Computed values

Formula	System	Method	Remark	Result
bare tungsten(110)	H2O adsorbed on a full inhibitor layer of benzenethiol (bound by PhSH → C6H5S* + ½ H2; 2.0 per nm²), 1.48 nm² supercell	rev-vdW-DF2//r²SCAN+rVV10	r2SCAN+rVV10 missed its lab check on layers' densities and losses	molecular adsorption energy (negative if bound) -0.27 eV
clean (100)-oriented TiN surface	reaction [C5H8N]* + Ru(EtCp)2 → EtCp* + [C5H8N]Ru(EtCp)* (Ru(EtCp)2 = bis(ethylcyclopentadienyl)ruthenium) at a full inhibitor layer of pentanenitrile (bound by BuCN → C5H8N* + ½ H2; 2.8 per nm²), less one molecule per cell,, 1.78 nm² supercell	rev-vdW-DF2//r²SCAN+rVV10	not checked against measurements	reaction energy (from the separated reactants to the adsorbed products) 0.17 eV
hydroxylated monoclinic HfO2(-111) slab with a terminal OH density of 2.3 nm⁻² and a bridging OH density of 2.3 nm⁻²	bis(ethylcyclopentadienyl)ruthenium adsorbed on a full inhibitor layer of aniline (bound by aniline + OH* → C6H6N* + H2O; 4.6 per nm²), 1.31 nm² surface unit cell, gas-phase pressure of 10 Pa	transition-state theory on ωB97M-V//r²SCAN+rVV10	not checked against measurements; with estimated vibrations	log10 of the equilibrium fractional coverage by the intact molecule, ignoring reactions (250 °C) -8.1
bare Ru(0001)	reaction Ru(tmm)(CO)3 → C7H5O3Ru* + H* (by C-H scission; Ru(tmm)(CO)3 = tricarbonyl(trimethylenemethane)ruthenium) at a full inhibitor layer of (dimethylamino)dimethyl(octyl)silane (bound by SiMe2(nOct)(NMe2) → SiC12H28N* + ½ H2; 1.9 per nm²), less one molecule per cell,, 1.57 nm² cell	r²SCAN+rVV10	the reference layer relaxed to a lower form	reacting C-H distance at the transition state 1.49 Å; reacting H-Ru distance at the transition state 1.67 Å; reacting C-Ru distance at the transition state 2.16 Å
amorphous SiO2 with 4.1 OH per nm²	reaction [C2H3O2]* + Mo(PhEt)2 → [C2H3O2]Mo(PhEt)* + PhEt (Mo(PhEt)2 = bis(ethylbenzene)molybdenum) at a full inhibitor layer of acetic acid (bound by AcOH + OH* → C2H3O2* + H2O; 3.4 per nm²), less one molecule per cell,, 1.45 nm² cell, gas at 10 Pa	transition-state theory on r²SCAN+rVV10	not checked against measurements; a structure isn't fully relaxed; from a constrained structure, not a true saddle; one patch of a glass that a learned potential made; the constraint may raise the top; the products lie above the transition state; the separated products may be too high; the slab has a lower form; with estimated vibrations	log10 of the net rate per site in s⁻¹, ignoring competing reactions (150 °C) -14.8; log10 of the net rate per site in s⁻¹, ignoring competing reactions (250 °C) -12.1; log10 of the net rate per site in s⁻¹, ignoring competing reactions (350 °C) -10.4
bare copper(111)	reaction C4H7O2* → C3H7* + CO2 at a full inhibitor layer of butanoic acid (bound by nPrCOOH → C4H7O2* + ½ H2; 6.1 per nm²), 1.48 nm² supercell	rev-vdW-DF2//r²SCAN+rVV10	r2SCAN+rVV10 missed its lab check on layers' densities and losses	activation barrier 2.75 eV; reaction energy (to the separated products) 1.92 eV
hydroxylated hexagonal La2O3(0001), with 10.0 OH per nm²	reaction O-H* + Ru(EtCp)2 → O-Ru(EtCp)* + EtCpH (Ru(EtCp)2 = bis(ethylcyclopentadienyl)ruthenium), 1.20 nm² cell, gas at 10 Pa	transition-state theory on HSE06-D3(BJ)//r²SCAN+rVV10	not checked against measurements; the slab has a lower form; the surface has many forms, and lower ones may exist	Arrhenius activation energy of desorption of the gaseous product (250 °C) 0.67 eV; log10 of the rate constant of desorption of the gaseous product in s⁻¹ (250 °C) 12.6
bare cobalt(0001)	reaction Ru(acac)2(CO)2 → C12H13O6Ru* + H* (by C-H scission; Ru(acac)2(CO)2 = bis(acetylacetonato)dicarbonylruthenium), 1.47 nm² surface unit cell, gas-phase pressure of 10 Pa	transition-state theory on rev-vdW-DF2//r²SCAN+rVV10	this method missed its lab check on sticking probabilities; a higher saddle may lie on the way; an unconfirmed saddle; crowded by its periodic images; from a constrained structure, not a true saddle; the adsorbed molecule has a nearly broken bond	log10 of the net rate per site in s⁻¹, ignoring competing reactions (150 °C) 4.1; log10 of the net rate per site in s⁻¹, ignoring competing reactions (250 °C) 4.1; log10 of the net rate per site in s⁻¹, ignoring competing reactions (350 °C) 4.0; log10 of the net rate per site in s⁻¹, ignoring competing reactions (450 °C) 4.0
amorphous Al2O3 with 7.2 OH/nm²	reaction GaCl3 → GaCl2* + Cl* at a full inhibitor layer of aniline (bound by aniline + OH* → C6H6N* + H2O; 4.5 per nm²), less one molecule per cell,, 1.11 nm² supercell	optB88-vdW//r²SCAN+rVV10	not checked against measurements; one patch of a glass that a learned potential made; the slab has a lower form	reaction energy (from the separated reactants to the adsorbed products) -1.48 eV
amorphous WO3 with 4.1 OH per nm² (a model of tungsten's native oxide), carrying the product of O-H* + Mo(MeCp)(CO)2(NO) → O-Mo(CO)2(NO)* + MeCpH	H2 adsorbed, 1.46 nm² surface unit cell, gas-phase pressure of 10 Pa	transition-state theory on optB88-vdW//r²SCAN+rVV10	not checked against measurements; includes a rearrangement of the surface; one patch of a glass that a learned potential made; the precursor's own reaction is doubtful	log10 of the equilibrium fractional coverage by the intact molecule, ignoring reactions (250 °C) -7.6